Relaxed structures from a DFT study of Si in place of Hf at the 180° domain wall on (010) in polar orthorhombic (Pca21) HfO2

They can include metastable forms and reference structures, such as a clean host or a free molecule. Learned potentials proposed many of the starting structures, and made any amorphous part.

The defect with the wall at one place (Hf55O112Si), relaxed in r2SCAN+rVV10:
168
Lattice="5.1112 5.1266 0 -5.1112 5.1266 0 0.0002 0.0001 34.3494" pbc="T T T"
O -1.253 1.348 0.238
O -3.808 6.345 0.237
O 1.303 6.345 0.237
O -1.253 6.474 0.239
Hf 0.078 2.743 1.116
Hf -2.477 4.948 1.115
Hf 2.634 4.948 1.115
Hf 0.078 7.87 1.116
O -3.124 3.2 2.055
O 1.987 3.2 2.055
O -0.57 4.489 2.055
O -0.57 9.616 2.055
O -0.543 1.919 2.844
O -3.1 5.767 2.844
O 2.011 5.767 2.843
O -0.543 7.046 2.844
Hf 0.121 0.17 3.77
Hf 0.121 5.296 3.77
Hf -2.435 7.515 3.769
Hf 2.676 7.514 3.769
O -1.154 3.79 4.686
O -3.709 3.891 4.687
O 1.402 3.892 4.687
O -1.153 8.917 4.687
O -1.152 1.226 5.139
O -1.152 6.353 5.139
O -3.707 6.454 5.139
O 1.404 6.455 5.14
Hf 0.131 2.731 6.043
Hf -2.424 4.948 6.042
Hf 2.686 4.949 6.043
Hf 0.131 7.857 6.044
O -3.096 3.214 7.004
O 2.015 3.213 7.002
O -0.54 4.464 7.001
O -0.543 9.589 7.004
O -0.525 1.898 7.753
O -3.08 5.778 7.753
O 2.031 5.777 7.755
O -0.523 7.024 7.754
Hf -4.948 5.288 8.698
Hf 0.162 5.286 8.699
Hf -2.392 7.511 8.697
Hf 2.718 7.512 8.7
O -1.108 3.778 9.619
O -3.666 3.894 9.623
O 1.448 3.889 9.621
O -1.107 8.906 9.626
O -1.105 1.214 10.067
O -1.105 6.346 10.065
O -3.66 6.454 10.066
O 1.45 6.451 10.067
Hf 0.176 2.723 10.978
Hf -2.377 4.948 10.978
Hf 2.73 4.938 10.972
Hf 0.177 7.849 10.975
O -3.046 3.207 11.926
O 2.054 3.208 11.944
O -0.492 4.464 11.922
O -0.517 9.569 11.96
O -0.491 1.88 12.679
O -3.035 5.784 12.686
O 2.074 5.768 12.681
O -0.476 7.029 12.689
Hf -2.359 2.369 13.619
Hf -4.908 5.286 13.636
Hf 0.212 5.276 13.624
Hf -2.335 7.524 13.645
O -1.055 3.752 14.512
O -3.624 3.878 14.513
O 1.49 3.895 14.562
O -1.049 8.908 14.658
O -1.063 1.207 15.019
O -1.054 6.325 14.976
O -3.619 6.449 14.98
O 1.485 6.442 14.996
Hf -2.322 4.906 15.818
Hf 0.212 2.698 15.932
Hf 2.754 4.976 15.941
Hf 0.238 7.848 15.962
O -2.927 3.151 16.775
O 2.108 3.207 16.805
O -0.481 4.406 16.823
O -0.258 9.628 17.023
O -3.03 5.726 17.541
O 1.977 5.763 17.596
O -0.598 7.034 17.575
O -0.294 1.713 17.697
Si -4.54 5.384 18.215
Hf 0 5.316 18.551
Hf 2.602 7.469 18.585
Hf -2.511 7.575 18.568
O -3.929 4.003 19.222
O -1.302 3.836 19.357
O 1.249 3.89 19.394
O 3.767 3.778 19.475
O 1.17 1.226 19.684
O 1.222 6.488 19.845
O -1.32 6.372 19.878
O 3.725 6.498 20.021
Hf -0.022 2.727 20.739
Hf -2.6 4.963 20.732
Hf 2.583 4.971 20.728
Hf -0.04 7.932 20.73
O 1.896 3.168 21.649
O 1.884 8.347 21.61
O -0.686 4.485 21.661
O 4.452 4.52 21.712
O -3.23 5.781 22.443
O -0.624 1.974 22.522
O 1.903 5.77 22.468
O -0.66 7.071 22.45
Hf -0.005 0.203 23.415
Hf -0.004 5.318 23.367
Hf -2.558 7.533 23.383
Hf 2.555 7.525 23.366
O 1.233 3.801 24.272
O -1.325 3.924 24.278
O 3.787 3.921 24.287
O 1.239 8.923 24.261
O -1.288 6.359 24.746
O 1.275 1.359 24.763
O 3.807 6.367 24.771
O 1.265 6.487 24.75
Hf -0.056 2.757 25.636
Hf -2.604 4.961 25.64
Hf 2.494 4.963 25.643
Hf -0.053 7.876 25.636
O -1.951 3.215 26.576
O 3.158 3.211 26.573
O 0.6 4.502 26.571
O 0.603 9.628 26.563
O 0.598 1.938 27.365
O -1.95 5.774 27.365
O 3.153 5.77 27.371
O 0.602 7.064 27.365
Hf -0.044 0.185 28.289
Hf -0.044 5.313 28.296
Hf -2.6 7.524 28.292
Hf 2.513 7.523 28.294
O 1.244 3.81 29.2
O -1.311 3.898 29.202
O 3.801 3.897 29.201
O 1.244 8.937 29.198
O -1.312 1.336 29.663
O -3.869 6.368 29.66
O 1.243 6.37 29.664
O -1.313 6.464 29.662
Hf -0.03 2.743 30.562
Hf -2.587 4.96 30.561
Hf 2.526 4.96 30.561
Hf -0.03 7.871 30.562
O -1.925 3.212 31.497
O 3.187 3.212 31.498
O 0.633 4.489 31.498
O 0.633 9.616 31.498
O 0.648 1.934 32.29
O -1.907 5.765 32.29
O 3.205 5.765 32.29
O 0.647 7.061 32.291
Hf 0.003 0.183 33.217
Hf 0.003 5.31 33.217
Hf -2.552 7.513 33.216
Hf 2.559 7.514 33.216
O -1.223 3.784 34.104
O -3.779 3.91 34.105
O 1.332 3.91 34.105
O -1.222 8.91 34.104
